r²SCAN with HSE06 band edges run on triclinic ordered Ge₀.₁₈₇₅Si₀.₈₁₂₅ (P1), substitutional P impurity at the Ge site (P_Ge), Wyckoff position 1a at (0, 0, 0), chemical potentials most favourable to the defect (remark: further charges may be stable) finished: formation energy in the +1 charge state with the Fermi level at the valence band maximum = -0.25 eV, formation energy in the 0 charge state with the Fermi level at the valence band maximum = 0.83 eV
r²SCAN with HSE06 band edges run on triclinic ruthenium tetraphosphide, substitutional O impurity at the P site (O_P), 2i, frac. coords. 0.27 0.43 0.45, growth conditions minimizing the defect's E_form finished: formation energy in the +1 charge state with the Fermi level at the valence band maximum = 1.28 eV, formation energy in the 0 charge state with the Fermi level at the valence band maximum = 2.35 eV, formation energy in the -1 charge state with the Fermi level at the valence band maximum = 3.79 eV, formation energy in the -2 charge state with the Fermi level at the valence band maximum = 6.05 eV, formation energy in the -3 charge state with the Fermi level at the valence band maximum = 8.48 eV